Simulation summary

ordered Mg5Al0.5In1.5 (Cm, no. 8) by PET-MAD-S 1.6 (machine-learned potential) -> G_VRH 23.12 GPa, Young's modulus E in the Hill approximation 58.85 GPa, max. Γ phonon freq. (computed cell) 298.2 1/cm, ν (Hill average) 0.273, longitudinal sound velocity vl (polycrystalline) 4.774 km/s, polycrystalline transverse sound velocity 2.668 km/s
Sn2W (P6222, no. 180), (0001) surface plane, 12.5 Å thick by HSEsol (remark: doubtful: the k-mesh, or the interpolation on it, may be too coarse) -> E_vac − EF 4.25 eV
GaAlP2 (R3m), neutral P vacancy (next to 3 Al and 1 Ga), 28-atom cell by DFT (PBE) -> total magnetization of the cell 0.999 μ_B, maximum site-projected spin moment 0.192 μ_B
zirconium(IV) molybdate (P-3m1, no. 164), ultrathin sheet, number of layers: 1 by HSE06@PBE -> E_vac − E_VBM 9.99 eV